First-principles data

Crystal & Symmetry & Case & Functional & Atomic volume [Å3/atom] \\
\hline
PdCo$_3$SiGe$_3$ & Cm & -2.4% equibiaxial strain in (100) & r2SCAN+rVV10 & 13.1 \\
Hf3B2N & P-3m1 & +2.4% uniaxial strain along [0001] & r2SCAN & 13.3 \\
InCuO & Cmme & under 5 GPa & optB88-vdW & 15.4 \\
211 MAX phase Ti$_2$AlC & - & uniaxial [0001] strain of -1% & SevenNet-l3i5 (machine-learned potential) & 13.9 \\